DFT results

We ran HSE06 on r²SCAN geometries on an O atom (bonded to 2 Ga and 2 Zn; 3.34 Å from the defect) at an O vacancy (charge +2; the missing O was bonded to 2 Ga and 1 Zn; nearest metals Ga at 1.8 Å, Ga at 2.0 Å, Zn at 2.3 Å, Zn at 3.0 Å and Zn at 3.7 Å) in a-InGaZnO₄ (low density, 5.24 g/cc) (remark: such values missed their lab check; a learned potential made the glass; includes a lasting rearrangement of the glass) and found that its C_Q (e²qQ/h) of ¹⁷O is 3.83 MHz.